{"formula": "Bi4InTl3Ba4", "sg": "#8", "xc": "r²SCAN", "highest Γ-point phonon frequency of the simulation cell [cm-1]": 111.7}
{"formula": "MgTe", "sg": "#216", "xc": "PET-OMat-S (machine-learned potential)", "highest Γ-point phonon frequency of the simulation cell [cm-1]": 272.3}
{"formula": "Sn2Ge3Se2S3", "sg": "#8", "xc": "GGA-PBEsol", "highest Γ-point phonon frequency of the simulation cell [cm-1]": 231.3}
{"formula": "Co3Al3Ta2", "sg": "#21", "xc": "EAM (force field)", "remark": "doubtful: it relaxed to a cell whose proportions differ from the given one's by over 8%", "highest Γ-point phonon frequency of the simulation cell [cm-1]": 345.0, "mixing energy relative to TaAl3 and TaCo3 in the I4/mmm structure [meV per atom]": -10.89}
{"formula": "NbTaAsSb", "sg": "#44", "xc": "PET-OMat-S (machine-learned potential)", "highest Γ-point phonon frequency of the simulation cell [cm-1]": 258.1}
{"formula": "InCl2Br", "sg": "#8", "xc": "r2SCAN+D3(BJ)", "highest Γ-point phonon frequency of the simulation cell [cm-1]": 274.3}
{"formula": "BiSrK", "sg": "#129", "xc": "GGA-PBEsol", "highest Γ-point phonon frequency of the simulation cell [cm-1]": 146.3}
{"formula": "VCl2", "sg": "C2/m", "case": "+1.5% shear strain between [010] and [001]", "xc": "HSE06+D3(BJ)", "highest Γ-point phonon frequency of the simulation cell [cm-1]": 324.4, "maximum local spin moment [μ_B]": 2.596, "strain energy per atom [meV per atom]": 0.142, "shear stress [GPa]": 0.147}
{"formula": "BiLaRb2TeS3", "sg": "#6", "xc": "r²SCAN", "highest Γ-point phonon frequency of the simulation cell [cm-1]": 243.7, "mixing energy relative to Rb2LaBiTe4 and Rb2LaBiS4 in the P2/m structure [meV per atom]": 12.94}
{"formula": "GaAlMgO4", "sg": "#74", "xc": "HSE", "highest Γ-point phonon frequency of the simulation cell [cm-1]": 738.6, "mixing energy relative to MgAl2O4 and MgGa2O4 in the Fd-3m structure [meV per atom]": 7.348}
{"formula": "InHg2AgSe3S", "sg": "#8", "xc": "r²SCAN", "highest Γ-point phonon frequency of the simulation cell [cm-1]": 274.7, "mixing energy relative to AgHg2InS4 and AgHg2InSe4 in the Cm structure [meV per atom]": 9.457}
{"formula": "Ag2HgSiTe4", "sg": "I-42m", "xc": "HSE", "highest Γ-point phonon frequency of the simulation cell [cm-1]": 357.3}
{"formula": "BaO4IBr", "sg": "Aea2", "xc": "vdW-DF-C09", "remark": "doubtful: it relaxed to a cell whose proportions differ from the given one's by over 8%", "highest Γ-point phonon frequency of the simulation cell [cm-1]": 666.2, "mixing energy relative to BaO4Br2 and BaO4I2 in the Ccce structure [meV per atom]": 0.404}
{"formula": "SbRuO3", "sg": "#161", "xc": "CHGNet 0.3.0 (machine-learned potential)", "remark": "doubtful: it relaxed to a cell whose proportions differ from the given one's by over 8%", "highest Γ-point phonon frequency of the simulation cell [cm-1]": 464.8}
{"formula": "ZnCdN12", "sg": "P1", "xc": "HSE", "highest Γ-point phonon frequency of the simulation cell [cm-1]": 2290}
{"formula": "SnRh3CaGe", "sg": "#187", "xc": "HSE", "highest Γ-point phonon frequency of the simulation cell [cm-1]": 308.5}
{"formula": "BiRbFr2H6", "sg": "#225", "xc": "GGA-PBEsol", "highest Γ-point phonon frequency of the simulation cell [cm-1]": 1226, "ν (Hill average)": 0.269, "aggregate compressional wave velocity VP [km s⁻¹]": 2.267, "transverse wave speed cT in a polycrystalline solid [km s⁻¹]": 1.275, "ΘD (elastic) [K]": 147.3}
{"formula": "TiHf2Se5S", "sg": "#8", "xc": "r2SCAN+D3(BJ)", "highest Γ-point phonon frequency of the simulation cell [cm-1]": 315.6}
{"formula": "ordered MgTe0.75Se0.25", "sg": "#186", "xc": "r²SCAN", "highest Γ-point phonon frequency of the simulation cell [cm-1]": 288.9, "mixing energy relative to MgTe and MgSe in the P63mc structure [meV per atom]": 9.420}
{"formula": "NaAgZnSnS4", "sg": "I-4", "xc": "r²SCAN", "highest Γ-point phonon frequency of the simulation cell [cm-1]": 342.5, "mixing energy relative to Ag2ZnSnS4 and Na2ZnSnS4 in the I-42m structure [meV per atom]": -0.161}
{"formula": "Ti2MoNi", "sg": "Cmmm", "xc": "PET-OMat-S (machine-learned potential)", "highest Γ-point phonon frequency of the simulation cell [cm-1]": 295.2}
{"formula": "ordered Si0.5Ge0.5", "sg": "#53", "xc": "GFN1-xTB (tight binding)", "highest Γ-point phonon frequency of the simulation cell [cm-1]": 437.4}
{"formula": "RuRbKO2Cl4", "sg": "#119", "xc": "MACE-MPA-0 (machine-learned potential)", "highest Γ-point phonon frequency of the simulation cell [cm-1]": 905.6}
{"formula": "CrSnGe", "sg": "I4mm", "xc": "PET-OMat-S (machine-learned potential)", "highest Γ-point phonon frequency of the simulation cell [cm-1]": 269.3, "mixing energy relative to CrSn2 and CrGe2 in the I4/mmm structure [meV per atom]": 9.126}